At the rev-vdW-DF2//r2SCAN+rVV10 level, the etch step (*O)3Si(OSi(CH3)3) + HF(g) + H2O(g) → (*O)2SiF(OSi(CH3)3) + *OH + H2O(g) (HF breaking the Si-O back bond, with H2O as the proton's relay) on noncrystalline SiO₂ with a mixed termination of Me3SiO (2.1 per nm²) and OH (2.1 per nm²) (at the Si that starts bonded to O at 1.59, O at 1.61, O at 1.65 and O at 1.65 Å, whose 1.61 Å bond breaks, 1.45 nm² cell) (remark: r2SCAN+rVV10 missed its lab check on barriers; one patch of a glass that a learned potential made; one site of one small amorphous model; the saddle covers only part of the step) shows an activation barrier (from the adsorbed state) of 0.91 eV, a transition-state energy (relative to the separated reactants) of -0.16 eV and a reverse barrier (from the adsorbed products) of 0.43 eV.
At the r2SCAN+rVV10 level, the reaction P(SiH3)3(g) → P(SiH3)2* + SiH3* (dissociative adsorption; P(SiH3)2 goes to the Ge adatom and SiH3 to the Ge rest atom) at an adatom and the nearest rest atom (bare Ge and bare Ge) on clean Ge(111) 2×2 surface with Ge adatoms (1.66 nm² cell) (remark: this method missed its lab check on barriers) shows an activation barrier (from the adsorbed state) of 0.28 eV, a transition-state energy (relative to the separated reactants) of -0.40 eV, a reverse barrier of 1.10 eV and an overall barrier (largest rise from any state to a later one) of 0.28 eV.